Simulation summary

Crystal	Space group	Functional	Remark	Mixing enthalpy with respect to F-43m AlAs and F-43m GaAs [meV per atom]
CuAu-ordered Al0.5Ga0.5As	-	r²SCAN	-	3.408
ordered Al0.75Ga0.25As	P-43m, #215	HSEsol	doubtful: it includes the strain energy of another functional's geometry	2.314